Calculated properties

compound	symmetry	functional	enthalpy of formation [eV per atom]
Cs₂BaNpSe₄	P2/m	r²SCAN+rVV10	-1.78